DFT results

Compound & Symmetry & Case & Functional & Mean W–neighbor distance (12 nearest neighbors) [Å] & Mean Mo–neighbor distance (12 nearest neighbors) [Å] \\
\hline
ordered Mo$_{0.5}$W$_{0.5}$Pt$_{2}$Pd$_{2}$ & P2/m, #10 & 1/1 superlattice & r²SCAN & 2.756 & 2.763 \\